Computed values

We ran r²SCAN on N diffusion along the Σ3 (111)[1-10] symmetric tilt grain boundary in fcc Ir (remark: this method missed its lab check) and found that its E_m(N_i) along [1-10] is 2.02 eV and its E_m(N_i) along [11-2] is 2.02 eV.